First-principles data

We ran DFT (r2SCAN) on cesium thallium fluoride (Cs₂TlF₄) (I4/mmm, #139) and found that its states at Fermi level with spin-orbit coupling is 0.16 per eV per atom.
We ran DFT (r2SCAN) on K₂PbAs₂O₇ (R32, #155) and found that its electron density of states mass is 0.52 m_e, its effective density of conduction states at 300 K is 9.3e+18 per cm³, its distance to the next conduction band is 1.44 eV, its hole mass is 2.1 m_e, its hole density of states mass is 3.1 m_e and its effective density of valence states at 300 K is 1.4e+20 per cm³.
We ran r2SCAN+rVV10 on C8H10F3N3O4 (P1) and found that its electron effective mass is 20.00 m_e.
We ran DFT (r2SCAN) on Sr₂Au₄Ge₃As (P4̄m2, #115) and found that its nearest neighbours (Au–Ge) is 2.52 Å, its nearest neighbours (Au–As) is 2.67 Å and its nearest neighbours (Sr–Ge) is 3.45 Å.
We ran r2SCAN+rVV10 on Y2Br2F (C2/m) and found that its nearest neighbours (Y–F) is 2.25 Å and its nearest neighbours (Y–Br) is 2.91 Å.
We ran r2SCAN + spin-orbit coupling on magnesium rhodium hydride (Mg₂RhH₅) (P4/nmm, #129) and found that its valence spin splitting is 0.00 meV, its valence spin splitting coefficient α is 0.00 eV Å, its conduction spin splitting is 0.00 meV and its conduction spin splitting coefficient α is 0.00 eV Å.
When Ca₂Ni₃RhSn₄ intermetallic (P4̄m2, #115) is calculated with DFT (r2SCAN), the magnetic moment is 0.04 μB/atom.
We ran DFT (r2SCAN) on Sr₄Ca₃Ag₂ intermetallic (C2/m, #12) and found that its elastic constant (C11) is 27.8 GPa, its elastic constant (C12) is 13.5 GPa, its elastic constant (C13) is 13.6 GPa, its elastic constant (C22) is 26.9 GPa, its elastic constant (C23) is 15.1 GPa and its elastic constant (C33) is 26.0 GPa.
We ran DFT (r2SCAN) on niobium vanadium ruthenium antimonide (NbVRu₂Sb₂) (Pm, #6) and found that its volume is 18.8 Å³/atom.
We ran DFT (r2SCAN) on ScCo₆Ga₆ intermetallic (Immm, #71) and found that its formation energy is -0.30 eV/atom.
When NaBi(CO₃)₂ (C2/c, #15) is calculated with DFT (r2SCAN), the field gradient Vzz (Na) is 0.49 ×10²¹ V/m², the field gradient's asymmetry (Na) is 0.52, the quadrupole coupling size (Na) is 1.24 MHz, the highest NQR line (Na) is 0.647 MHz, the field gradient Vzz (Bi) is 19.8 ×10²¹ V/m² and the field gradient's asymmetry (Bi) is 0.62.
We ran DFT (r2SCAN) on CaPtSn₂ intermetallic (P2₁/m, #11) and found that its mean interband ε2 from 800 to 2500 nm is 24.
When Ca2CoSn2 (C2/m) is calculated with DFT (r2SCAN), the sizes of spin moments (with spin-orbit coupling, Co) is 1.80 μB.
When La₈PtCu₂ intermetallic (C2/m, #12) is calculated with DFT (r2SCAN), the electrons per atom (filled shells, Cu 3d) is 9.6 and the band centre from the Fermi level (filled shells, Cu 3d) is -3.21 eV.
When NbPd6Ag5 (Cmmm) is calculated with DFT (r2SCAN), the states at the Fermi level per eV per atom of its element (Nb 4d) is 0.94, the states at the Fermi level per eV per atom of its element (Pd 4d) is 0.19 and the states at the Fermi level per eV per atom of its element (Ag 4d) is 0.049.
We ran r2SCAN+rVV10 on BaSrMgSbAs (Cmc21) and found that its distance to the next valence band is 0.00 eV.
When ScIrPtGa intermetallic (Pmmm, #47) is calculated with DFT (r2SCAN), the interband ε2 (3 eV) is 16 and the interband ε2 (5 eV) is 12.
When Ca₂MgSn₂ intermetallic (P4/mbm, #127) is calculated with DFT (r2SCAN), the bulk modulus is 43 GPa.
We ran DFT (r2SCAN) on Ca₃Ag₃Zn intermetallic (C2/m, #12) and found that its nearest neighbours (Ag–Zn) is 2.59 Å, its nearest neighbours (Ag–Ag) is 2.79 Å and its nearest neighbours (Ca–Ag) is 3.14 Å.
We ran DFT (r2SCAN) on manganese aluminum carbide (Mn₃AlC) (Pm3̄m, #221) and found that its colour CIELAB (L*) is 75, its colour CIELAB (a*) is 1, its colour CIELAB (b*) is 4 and its colour CIELAB (C*) is 4.
We ran DFT (r2SCAN) on Mn3Ni2Pt3 (Immm) and found that its elastic constant (C11) is 264 GPa, its elastic constant (C12) is 152 GPa, its elastic constant (C13) is 155 GPa, its elastic constant (C22) is 270 GPa, its elastic constant (C23) is 140 GPa and its elastic constant (C33) is 253 GPa.
We ran DFT (r2SCAN) on CaNiIn₅ intermetallic (P4/mmm, #123) and found that its states at the Fermi level is 0.36 per eV per atom.
When the 119Sn Mössbauer spectrum of MnAu6Sn (P4/mmm) is calculated with DFT (r2SCAN), the isomer shift against CaSnO3 or SnO2 (Sn) is 2.21 mm/s.
When Pb₃(SeO₃)₂Cl₂ (C2/c, #15) is calculated with hybrid DFT (HSE06), the theoretical band gap is 4.10 eV.